Simulation summary

formula	system	theory	remark	thermodynamically stable charge state for all Fermi levels in the Si0.75Ge0.25 gap [e]
Ge on Si's site near the interface of SiO2 on Si0.75Ge0.25(001) strained to Si	1.6 Å into the amorphous SiO2 from interface 2, at a site bonded to 4 O	r2SCAN meta-GGA	one site in one model; shallow levels aren't counted	0.00